Simulation summary

Boltzmann equation in r2SCAN+rVV10 run on MgAs2Te2Se2 [R-3m], temperature: 300 finished: mean κ_lat at T = 300 K obtained by solving the phonon Boltzmann equation with r2SCAN force constants = 1.61 W/(m K), average phonon broadening relative to mode frequency at 300 K from the BTE with the r2SCAN functional = 6.95 %, ratio of coherence conductivity κ_c to total lattice thermal conductivity κ_L at 300 K (BTE with the r2SCAN functional) = 18.12 %